Simulation summary

Al0.75Sc0.25N in the flat-layer P6_3/mmc-type hexagonal structure (planarity imposed), cation sites 6.25% occupied by Ge and 2.08% vacant for charge neutrality, fully relaxed Al32Sc12Ge3N48 supercell, one special quasi-random structure
functional: r2SCAN+rVV10
mean Bader charge of Al: 2.51 e
mean Bader charge of Sc: 1.89 e
mean Bader charge of Ge: 2.11 e
mean Bader charge of N: -2.28 e

wz-Al0.67Sc0.33N with a cation-site Gd concentration of 2.08%, fully relaxed Al31Sc16GdN48 supercell, one special quasi-random structure
functional: r2SCAN+rVV10
mean Bader charge of Al: 2.49 e
mean Bader charge of Sc: 1.88 e
mean Bader charge of Gd: 1.83 e
mean Bader charge of N: -2.27 e

Li-V co-doped wurtzite AlN with 12.5% Li and 12.5% V on the cation sites, fully relaxed Al36Li6V6N48 supercell, one special quasi-random structure
functional: r2SCAN+rVV10
mean Bader charge of Al: 2.50 e
mean Bader charge of V: 1.95 e
mean Bader charge of Li: 0.88 e
mean Bader charge of N: -2.23 e

wz-AlN with a cation-site Y concentration of 8.33%, fully relaxed Al44Y4N48 supercell, one special quasi-random structure
functional: r2SCAN+rVV10
mean Bader charge of Al: 2.50 e
mean Bader charge of Y: 1.98 e
mean Bader charge of N: -2.45 e

wz-Al0.75Sc0.25N with Ti and compensating vacancies on 18.8% and 6.25% of the cation lattice sites, respectively, fully relaxed Al24Sc12Ti9N48 supercell, one special quasi-random structure
functional: r2SCAN+rVV10
mean Bader charge of Al: 2.50 e
mean Bader charge of Ti: 2.05 e
mean Bader charge of Sc: 1.90 e
mean Bader charge of N: -2.11 e

Ca-V co-doped wurtzite AlN with 16.7% Ca and 8.33% V on the cation sites, fully relaxed Al36Ca8V4N48 supercell, one special quasi-random structure
functional: r2SCAN+rVV10
mean Bader charge of Al: 2.49 e
mean Bader charge of Ca: 1.43 e
mean Bader charge of V: 1.97 e
mean Bader charge of N: -2.27 e

ZrO2 in the polar orthorhombic Pca2_1 structure with Al replacing 3.12% and Y replacing 3.12% of the cations, charge-balanced by vacancies on 1.56% of the O sites, fully relaxed Zr30AlYO63 supercell, one special quasi-random structure
functional: r2SCAN+rVV10
mean Bader charge of Al: 2.57 e
mean Bader charge of Zr: 2.69 e
mean Bader charge of Y: 2.25 e
mean Bader charge of O: -1.36 e

halite-type AlN with scandium replacing 27.1% of the host cations, fully relaxed Al35Sc13N48 supercell, one special quasi-random structure
functional: r2SCAN+rVV10
mean Bader charge of Al: 2.53 e
mean Bader charge of Sc: 1.89 e
mean Bader charge of N: -2.36 e

Al0.75Sc0.25N in the flat-layer P6_3/mmc-type hexagonal structure (planarity imposed), cation sites 6.25% occupied by Zr and 2.08% vacant for charge neutrality, fully relaxed Al32Sc12Zr3N48 supercell, one special quasi-random structure
functional: r2SCAN+rVV10
mean Bader charge of Al: 2.51 e
mean Bader charge of Sc: 1.88 e
mean Bader charge of Zr: 2.31 e
mean Bader charge of N: -2.29 e

halite-type Al0.67Sc0.33N with lanthanum replacing 8.33% of the host cations, fully relaxed Al28Sc16La4N48 supercell, one special quasi-random structure
functional: r2SCAN+rVV10
mean Bader charge of Al: 2.50 e
mean Bader charge of Sc: 1.89 e
mean Bader charge of La: 1.77 e
mean Bader charge of N: -2.24 e

halite-type Al0.67Sc0.33N with lanthanum replacing 2.08% of the host cations, fully relaxed Al31Sc16LaN48 supercell, one special quasi-random structure
functional: r2SCAN+rVV10
mean Bader charge of Al: 2.52 e
mean Bader charge of Sc: 1.89 e
mean Bader charge of La: 1.73 e
mean Bader charge of N: -2.29 e

Hf0.5Zr0.5O2:Al,Ge (antipolar Pbca, Al = 12.5% of cations, Ge = 6.25% of cations, compensating V_O = 3.12% of O sites), fully relaxed Hf13Zr13Al4Ge2O62 supercell, one special quasi-random structure
functional: r2SCAN+rVV10
mean Bader charge of Al: 2.60 e
mean Bader charge of Hf: 2.72 e
mean Bader charge of Zr: 2.67 e
mean Bader charge of Ge: 2.53 e
mean Bader charge of O: -1.38 e

hexagonal AlN (layered, basal planes fixed flat) with site occupancies of 4.17% Ca (cation) and 4.17% O (anion), fully relaxed Al46Ca2N46O2 supercell, one special quasi-random structure
functional: r2SCAN+rVV10
mean Bader charge of Al: 2.52 e
mean Bader charge of Ca: 1.40 e
mean Bader charge of N: -2.51 e
mean Bader charge of O: -1.74 e

wz-AlN with a cation-site Y concentration of 33.3%, fully relaxed Al32Y16N48 supercell, one special quasi-random structure
functional: r2SCAN+rVV10
mean Bader charge of Al: 2.48 e
mean Bader charge of Y: 1.96 e
mean Bader charge of N: -2.31 e

rock salt-type AlN:Ca,Si (16.7% Ca, 16.7% Si, relative to all cations), fully relaxed Al32Ca8Si8N48 supercell, one special quasi-random structure
functional: r2SCAN+rVV10
mean Bader charge of Al: 2.51 e
mean Bader charge of Si: 3.11 e
mean Bader charge of Ca: 1.42 e
mean Bader charge of N: -2.43 e

AlN with 16.7% cation-site Lu doping in the layered-hexagonal (h-BN-type) phase, layers held planar, wz (0001) in-plane lattice, ε∥ = +1%, 1 SQS, Al40Lu8N48
functional: r2SCAN+rVV10
mean Bader charge of Al: 2.52 e
mean Bader charge of Lu: 1.90 e
mean Bader charge of N: -2.41 e

wz-AlN with a cation-site B concentration of 16.7%, (0001) layer biaxially strained by -2%, one Al40B8N48 quasirandom cell, no configurational averaging
functional: r2SCAN+rVV10
mean Bader charge of Al: 2.50 e
mean Bader charge of B: 2.21 e
mean Bader charge of N: -2.45 e

wz-AlN with a cation-site Sc concentration of 16.7%, (0001) layer biaxially strained by -3%, one Al40Sc8N48 quasirandom cell, no configurational averaging
functional: r2SCAN+rVV10
mean Bader charge of Al: 2.50 e
mean Bader charge of Sc: 1.87 e
mean Bader charge of N: -2.39 e

tetragonal (P42/nmc) phase of ZrO2 doped with Al on 6.25% of cation sites, with 1.56% of the O sites vacant for charge compensation, in-plane cell vectors of the polar phase's (001) plane scaled by +1% biaxial strain, own orientation of lowest energy, one special quasi-random Zr30Al2O63 cell
functional: r2SCAN+rVV10
remark: the tetragonal cell is distorted, and is tetragonal only on average
mean Bader charge of Al: 2.59 e
mean Bader charge of Zr: 2.69 e
mean Bader charge of O: -1.36 e

AlN with 25% cation-site Sc doping in the layered-hexagonal (h-BN-type) phase, layers held planar, fully relaxed Al36Sc12N48 supercell, one special quasi-random structure
functional: r2SCAN+rVV10
mean Bader charge of Al: 2.52 e
mean Bader charge of Sc: 1.88 e
mean Bader charge of N: -2.36 e

layered hexagonal Al0.67Sc0.33N alloyed with Mg and Ti (8.33% and 8.33% of the cation sublattice, respectively), flat layers imposed, fully relaxed Al24Sc16Ti4Mg4N48 supercell, one special quasi-random structure
functional: r2SCAN+rVV10
mean Bader charge of Al: 2.51 e
mean Bader charge of Sc: 1.88 e
mean Bader charge of Ti: 2.06 e
mean Bader charge of Mg: 1.70 e
mean Bader charge of N: -2.19 e

halite-type AlN with gadolinium replacing 16.7% of the host cations, fully relaxed Al40Gd8N48 supercell, one special quasi-random structure
functional: r2SCAN+rVV10
mean Bader charge of Al: 2.51 e
mean Bader charge of Gd: 1.89 e
mean Bader charge of N: -2.41 e

wurtzite AlN with Gd on 4.17% of the cation sites, stress-free, one quasi-random Al46Gd2N48 cell
functional: r2SCAN+rVV10
mean Bader charge of Al: 2.50 e
mean Bader charge of Gd: 1.87 e
mean Bader charge of N: -2.47 e

zinc-blende phase of Al0.75Sc0.25N in which zinc substitution for 6.25% of the cations is compensated by vacancies on 2.08% of the nitrogen sublattice, fully relaxed Al33Sc12Zn3N47 supercell, one special quasi-random structure
functional: r2SCAN+rVV10
mean Bader charge of Al: 2.48 e
mean Bader charge of Sc: 1.85 e
mean Bader charge of Zn: 0.92 e
mean Bader charge of N: -2.28 e

rock-salt phase of Al0.75Sc0.25N containing 18.8 at.% Ca (cation basis) with a compensating N-site vacancy fraction of 6.25%, fully relaxed Al27Sc12Ca9N45 supercell, one special quasi-random structure
functional: r2SCAN+rVV10
mean Bader charge of Al: 2.48 e
mean Bader charge of Sc: 1.87 e
mean Bader charge of Ca: 1.42 e
mean Bader charge of N: -2.27 e

layered hexagonal AlN alloyed with Ca and Hf (8.33% and 8.33% of the cation sublattice, respectively), flat layers imposed, fully relaxed Al40Ca4Hf4N48 supercell, one special quasi-random structure
functional: r2SCAN+rVV10
mean Bader charge of Al: 2.51 e
mean Bader charge of Ca: 1.39 e
mean Bader charge of Hf: 2.36 e
mean Bader charge of N: -2.41 e

tetragonal (P42/nmc) Hf0.5Zr0.5O2 with Al on 3.12% of the cation sites and F on 1.56% of the anion sites, stress-free, one quasi-random Zr16Hf15AlO63F cell
functional: r2SCAN+rVV10
mean Bader charge of Al: 2.60 e
mean Bader charge of Hf: 2.74 e
mean Bader charge of Zr: 2.70 e
mean Bader charge of O: -1.36 e
mean Bader charge of F: -0.88 e

rock salt AlN with Mg on 8.33% of the cation sites and Ta on 4.17% of the cation sites, stress-free, one quasi-random Al42Mg4Ta2N48 cell
functional: r2SCAN+rVV10
mean Bader charge of Al: 2.54 e
mean Bader charge of Ta: 2.67 e
mean Bader charge of Mg: 1.71 e
mean Bader charge of N: -2.48 e

Zn-Zr co-doped wurtzite AlN with 8.33% Zn and 8.33% Zr on the cation sites, (0001) layer biaxially strained by +2%, one Al40Zn4Zr4N48 quasirandom cell, no configurational averaging
functional: r2SCAN+rVV10
mean Bader charge of Al: 2.50 e
mean Bader charge of Zn: 1.09 e
mean Bader charge of Zr: 2.31 e
mean Bader charge of N: -2.36 e

wz-Al0.67Sc0.33N with a cation-site B concentration of 16.7%, (0001) layer biaxially strained by -2%, one Al24Sc16B8N48 quasirandom cell, no configurational averaging
functional: r2SCAN+rVV10
mean Bader charge of Al: 2.50 e
mean Bader charge of Sc: 1.88 e
mean Bader charge of B: 2.24 e
mean Bader charge of N: -2.25 e

zinc-blende-type AlN alloyed with Mg and Zr at cation fractions of 4.17% and 4.17%, respectively, fully relaxed Al44Mg2Zr2N48 supercell, one special quasi-random structure
functional: r2SCAN+rVV10
mean Bader charge of Al: 2.49 e
mean Bader charge of Zr: 2.27 e
mean Bader charge of Mg: 1.69 e
mean Bader charge of N: -2.45 e

AlN with 41.7% cation-site Sc doping in the layered-hexagonal (h-BN-type) phase, layers held planar, wz (0001) in-plane lattice, ε∥ = +2%, 1 SQS, Al28Sc20N48
functional: r2SCAN+rVV10
mean Bader charge of Al: 2.51 e
mean Bader charge of Sc: 1.86 e
mean Bader charge of N: -2.24 e